Simulation summary

Q: What does RPBE give for Pd migration along the Ti-terminated Ir(111)/TiN(111) coincidence interface (lattices matched 16:13 by surface cells, in-plane rotation 13.9°, TiN lattice strained to fit by 0.8% and 0.8%) (remark: the same calculation in r2SCAN missed its lab check; an idealized interface; metastable, as the host can rebuild around the defect)?
A: The energy of the Pd–vacancy complex on Ir sites above the most stable Pd configuration there is 1.14 eV.